Calculated properties

Calculations on Cu2Ti2GeO8 (space group C2/m) with r2SCAN+U yield a G of 64 GPa and an elastic modulus of 168 GPa.
Calculations on Pa₂Fe₃Co (space group Cmcm, orthorhombic) with r2SCAN yield a G of 44 GPa and an elastic modulus of 118 GPa.
With r2SCAN+rVV10, we obtain for Dy₂MgTiO₆ (space group P2₁/c, monoclinic) a G of 101 GPa and an elastic modulus of 257 GPa.
With r2SCAN, we obtain for Ra₂HgSn (space group Fm3̄m, cubic) a G of 17 GPa and an elastic modulus of 42 GPa.
Calculations on Fe₇GaTe₈ (space group C2, monoclinic) with r2SCAN yield a G of 10 GPa and an elastic modulus of 25 GPa.
Calculations on Bi₇Te (space group P3̄m1, trigonal) with r2SCAN+rVV10 yield a G of 18 GPa and an elastic modulus of 46 GPa.
Calculations on alpha-CuGaO₂ with r2SCAN+U+rVV10 yield a G of 63 GPa and an elastic modulus of 168 GPa.
Calculations on InBi (space group P4/mmm, tetragonal) with r2SCAN yield a G of 9 GPa and an elastic modulus of 25 GPa.
With r2SCAN+U, we obtain for β-CuAlO₂ a G of 34 GPa and an elastic modulus of 95 GPa.
With r2SCAN+U+rVV10, we obtain for CsKFe2Si2O8 (space group P21) a G of 23 GPa and an elastic modulus of 56 GPa.
With r2SCAN, we obtain for ordered Ta₀.₂₅Nb₀.₇₅N (space group P6̄m2, hexagonal) a G of 236 GPa and an elastic modulus of 575 GPa.
Calculations on ScHf₃S₆ (space group C2/m, monoclinic) with r2SCAN+rVV10 yield a G of 54 GPa and an elastic modulus of 132 GPa.